Pb(111)/Ta₂O₅(100) stack by r2SCAN+rVV10 => film–substrate separation 2.77 angstrom
Ir(111) on HfO2(110) (polar orthorhombic hafnia structure) by r2SCAN+rVV10 => film–substrate separation 2.09 angstrom
Sr(001)/BaO-terminated BaZrO₃(001) stack by r2SCAN+rVV10 => film–substrate separation 2.48 angstrom
Sc(0001)/RuO₂(110) stack by r2SCAN+rVV10 => film–substrate separation 0.42 angstrom
Cu(001)/bixbyite-type In₂O₃(110) stack by r2SCAN+rVV10 => film–substrate separation 1.82 angstrom
Rh(111)/YPO₄(100) stack by r2SCAN+rVV10 => film–substrate separation 2.10 angstrom
In(101) on ZnO(10−10) (wurtzite structure) by r2SCAN+rVV10 => film–substrate separation 2.21 angstrom
Fe(110) on Ta2O5(110) (B-type pentoxide structure) by r2SCAN+rVV10 => film–substrate separation 1.76 angstrom